Computed values

DFT (r2SCAN) predicts that Ca2MgO3 (space group P-3m1, no. 164) has an enthalpy of formation of -3.06 eV per atom.
r2SCAN+U predicts that olivine MnPO4 has an enthalpy of formation of -2.32 eV per atom.